formula & space group & system & method & remark & result & measured \\
\hline
khatyrkite (Al2Cu) & - & (100) face, 6.0 Å slab & r2SCAN & - & calculated band-gap energy 0.00 eV & bulk Al2Cu (Al2Cu type, I4/mcm): band gap 0 eV (a metal, no gap) \\
In3P2Sb & Imm2 & - & r2SCAN & - & cell parameter a 4.324 Å; cell length b 12.98 Å; lattice parameter c 6.112 Å; density 5.114 g/cm³; average nearest-neighbour interatomic distance 2.600 Å; shortest nearest-neighbor distance 2.562 Å & - \\
germanium & Ia-3 & neutral carbon at an interstitial site, 32-atom cell, μ_i = μ_i(pure element) & PBE & doubtful: it includes the strain energy of another functional's geometry & ΔE_f 3.24 eV & - \\
ordered Sn0.5Ge0.5Te0.25Se1.75 & - & two-dimensional crystal & PBEsol & doubtful & electron affinity 5.50 eV & - \\
HgP4 (010) & P2_1/c & 13.0 Å slab & HSE06@PBE & - & ionization potential (IP) 5.18 eV & - \\
Mg2TiSiO6 & Cm & - & MACE-MPA-0 (machine-learned potential) & - & compression modulus 152 GPa & - \\
Ru3Co & C2/m & (001) surface, 13.7 Å film & r2SCAN & doubtful & work function φ 4.78 eV & - \\
ordered InSe0.5S0.5 & P-3m1 & two-dimensional crystal, 1 ML & PBE+D3(BJ) & doubtful & electron affinity 4.58 eV & - \\